Calculated properties

Crystal  System  Theory  Remark  log10 of the net turnover frequency in s⁻¹ at 150 °C, neglecting competing reactions  log10 of the net turnover frequency in s⁻¹ at 250 °C, neglecting competing reactions  log10 of the net turnover frequency in s⁻¹ at 350 °C, neglecting competing reactions
amorphous HfO₂ with 6.7 OH/nm²  reaction [C6H6N]* + HfCp(OMe)3 → OMe* + [C6H6N]Hf(C5H5)(OMe)2 (HfCp(OMe)3 = (cyclopentadienyl)trimethoxohafnium) at a full inhibitor layer of aniline (bound by aniline + OH* → C6H6N* + H2O; 4.2 per nm²), 1.19 nm² cell, gas at 10 Pa  transition-state theory on ωB97M-V//r²SCAN+rVV10  not checked against measurements; one patch of a glass that a learned potential made; with estimated vibrations  -14.6  -13.1  -12.1